DFT results

Pb2GeBr6 (P-31m), sheet, 1 layer by r2SCAN+rVV10 => ionisation energy 6.93 eV
IrSbAs (P21/c), (001) surface, 5.9 Å film by r2SCAN meta-GGA => workfunction 4.67 eV